Computed values

Task: estimate the r²SCAN result for TaNbCo in Fmmm.
Answer: net magnetic moment μ 0.00 μB/atom

Q: What does r2SCAN with the gap of HSE06, with independent particles give for Li5Cu2Ni3O10 in P-1 (gap: HSE06, wavelength: 248, period: 100, width: 30, height: 225)?
A: The film refractive index at 248 nm is 2.30 and the k (film, λ = 248 nm) is 1.66.

Task: estimate the r²SCAN result for CaSc2Te4 in P2/m.
Answer: calculated density 4.78 g/cm^3, decomposition energy (negative if stable) 14 meV/atom and atomisation energy per atom 4.31 eV atom⁻¹

Q: What does r²SCAN give for a ZrRu3C(211) slab in Pm-3m?
A: The surface energy is 2.83 J/m^2.